{"formula": "MoW₂S₄Se₂", "case": "Fe replacing W (next to 6 S) in a sheet, 25% Fe doping", "xc": "r2SCAN meta-GGA", "work function [eV]": 5.14}